## UCuGa [P63/mmc], (11-20) slab, 6.9 Å thick
MACE-MPA-0 (machine-learned potential) results
surface formation energy: 1.43 J/m^2

## Ca2CuO3 [Immm], (100) slab, 8.1 Å thick
PBEsol results
surface formation energy: 1.58 J/m^2

## BaZnSn2 [Cmcm], (001) slab, 7.1 Å thick
r²SCAN+SOC results
remark: doubtful: it includes the strain energy of another functional's geometry
surface formation energy: 0.62 J/m^2

## CoSn8 [P-62m], (10-10) slab, 20.8 Å thick
HSE06 results
remark: doubtful: it includes the strain energy of another functional's geometry
surface formation energy: 0.27 J/m^2

## AuZn2Ga [P4/mmm], (110) surface, 7.4 Å film
HSE12 results
remark: doubtful: it includes the strain energy of another functional's geometry
surface formation energy: 0.44 J/m^2

## ordered PbSnSe0.5Te1.5 [C2/m], (010) slab, 8.9 Å thick
HSE06 results
remark: doubtful: it includes the strain energy of another functional's geometry
surface formation energy: 0.19 J/m^2

## ScNbGe [P4/nmm], (001) surface, 7.4 Å film
AM05 results
surface formation energy: 1.25 J/m^2

## WCr2 [I4/mmm], (001) slab, 8.8 Å thick
SCAN+rVV10 results
remark: doubtful: it includes the strain energy of another functional's geometry
surface formation energy: 3.39 J/m^2

## Rh3BSn [I4/mcm], (100) slab, 11.4 Å thick
r²SCAN+SOC results
remark: doubtful: it includes the strain energy of another functional's geometry
surface formation energy: 1.68 J/m^2

## BaPdAgZn [R3m], (11-20) surface, 9.0 Å film
rev-vdW-DF2 results
remark: doubtful: it includes the strain energy of another functional's geometry
surface formation energy: 0.80 J/m^2

## Y4RuCu2Zn [R-3m], (11-20) surface, 12.2 Å film
HSE06 results
remark: doubtful: it includes the strain energy of another functional's geometry
surface formation energy: 1.14 J/m^2

## TiZn [P4/mmm], (101) slab, 9.0 Å thick
LDA (VWN) results
remark: doubtful: it includes the strain energy of another functional's geometry
surface formation energy: 2.06 J/m^2

## Ir8Rh [I4/mmm], (100) slab, 16.2 Å thick
optB88-vdW results
remark: doubtful: it includes the strain energy of another functional's geometry
surface formation energy: 3.55 J/m^2

## EuPd3 [Pm-3m], (111) slab, 7.1 Å thick
HSEsol results
remark: doubtful: it includes the strain energy of another functional's geometry
surface formation energy: 1.18 J/m^2

## LaPt2Zn4 [P42/mnm], (100) slab, 11.3 Å thick
r²SCAN+SOC results
remark: doubtful: it includes the strain energy of another functional's geometry
surface formation energy: 1.53 J/m^2

## TiTa [P4/nmm], (001) slab, 19.3 Å thick
EAM (force field) results
surface formation energy: 1.25 J/m^2